[DFT (PBEsol)] Ag2Cu7(110) (space group #71), 6.3 Å thick layer: vacuum work function = 4.79 eV
[DFT (PBEsol)] IrPtRh2(10-10) (space group #166), 7.8 Å thick layer: surface energy γ = 2.75 J/m^2
[DFT-LDA] GeSb2Te4 (space group R3m): calculated largest energy gap near the Fermi level = 0.252 eV, calculated energy separation between the highest filled and lowest empty states = 0.252 eV
[DFT (r2SCAN)] LaNi2PSn, (100) surface slab, around 11 Å in thickness, indices relative to the ordered structure's axes, outermost La exchanged for Y: density of states N(E) averaged over approximately EF ± 0.2 eV = 0.666 states/eV per atom
[hybrid DFT (HSE06)] ordered PbCdS1.5Te0.5(010) (space group #8), 6.1 Å thick layer (remark: doubtful: the cells may differ in a second way, such as a distortion that only some of them made, so their differences needn't come from the stated change): calculated minimum direct band gap = 2.350 eV
[DFT (r2SCAN)] Au5MgSr(100) (space group #119), 7.1 Å thick layer: surface energy γ = 0.94 J/m^2
[MACE-MPA-0 (machine-learned potential)] Nb2Ta6Ti(11-20) (space group #164), 4.6 Å thick layer: surface energy γ = 2.09 J/m^2
[r2SCAN+rVV10] ordered ZrSiTe0.5Se0.5 (space group #99), Ge-for-Si substitution (GeSi), site fraction 1/8: density of states N(E) averaged over approximately EF ± 0.4 eV = 0.156 states/eV per atom
[hybrid DFT (HSE06)] ordered Sn0.2Ge0.4Si0.4 (space group #12): minimum interatomic distance excluding H atoms = 2.354 Å
[hybrid DFT (HSE06)] OSiTi3(110) (space group #63), 11.9 Å thick layer: vacuum work function = 3.58 eV
[DFT (PBEsol)] BaS3 (space group #18), La-for-Ba substitution (LaBa) (10-fold site), site fraction 1/8 (remark: doubtful: the moment doesn't fit the electron count, so bands are partly filled on this k-mesh): net magnetic moment of the simulation cell (spin only) = 0.849 μB, largest on-site spin moment = 0.055 μB
[OFR2] RhCu3Al6 (space group P3m1), In substituting for Al (site 1 of 6), 1 in 18: density of states N(E) averaged over approximately EF ± 0.4 eV = 0.195 states/eV per atom